Ag₂S₃ [Fdd2, No. 43], Cu_Ag, 1 out of 12
functional: r2SCAN
computed largest spacing between adjacent energy levels near the Fermi level: 1.366 eV
computed HOMO-LUMO energy gap ΔEHL: 1.366 eV

Cu₄PtCo (10-10) [P-3m1, No. 164], film thickness 13.5 Å
functional: BEEF-vdW
magnetic moment per atom: 0.27 Bohr magnetons per atom